First-principles data

Within r²SCAN, the (010) facet of Ba<sub>2</sub>YInTe<sub>5</sub> (No. 36) is found to have a specific surface energy of 0.30 J/m².
Ti<sub>3</sub>W<sub>2</sub>MoB<sub>4</sub> (No. 38) was studied in Ziman's formula (on r2SCAN's electron-phonon coupling, with PBEsol's spin-orbit correction), where its phonon-limited TCR at 300 K equals 0.460 % per K.
Within r²SCAN, KBaGa (P-3m1) is found to have an a* − b* of -6.3.
Within HSE06, LuYO<sub>2</sub>(O<sub>2</sub>) (No. 156) is found to have a calculated band-gap energy of 4.85 eV.
Within r2SCAN+rVV10, TlSn4S8 (C2/m) is found to have a magnetic moment per atom of 0.00 μ_B/atom.
ScGa(BO3)2 (R-3) was studied in r²SCAN (remark: without LO-TO splitting), where its highest Γ-point phonon frequency equals 1240 1/cm.
Within r²SCAN, Na<sub>2</sub>SO<sub>3</sub> (No. 147) is found to have a theoretical density of 2.69 g/cm^3, an energy above the lowest-energy combination of other phases of 69 meV/atom and an energy of cohesion of 4.08 eV/atom. When it is measured, the density is 2.63 g/cm³ (288 to 298 K) and the cohesive energy is 2364 kJ/mol (enthalpy of atomisation at 298.15 K).
Within r2SCAN+U, triclinic FeVO<sub>4</sub> (No. 2) is found to have a magnetic moment per atom of 0.00 μ_B/atom.